With DFT (PBE), we obtain for Ba2InBSe5 (space group Pmc2_1) a density of 4.75 g/cm³, an energy above competing phases of 10 meV/atom and a cohesive energy of 3.98 eV/atom.
Calculations on Mn2Co4GaP (space group P4/mmm) with DFT (r2SCAN) yield a density of 8.36 g/cm³, an energy above competing phases of 23 meV/atom, a cohesive energy of 4.28 eV/atom and a states at Fermi level of 0.34 per eV per atom.
Calculations on Ba3Y2Fe3O12 (space group R3) with a learned potential, on a structure that the potential relaxed and DFT didn't yield a volume by a learned potential, on a structure that it relaxed and DFT didn't of 13.59 Å³ per atom, a formation energy by a learned potential, on a structure that it relaxed and DFT didn't of -2.622 eV per atom and an energy above rivals by a learned potential, on a structure that it relaxed and DFT didn't of 77 meV per atom.
With DFT (r2SCAN), we obtain for RbNaV2O6 (space group P-4) a density of 2.40 g/cm³ and a cohesive energy of 5.28 eV/atom.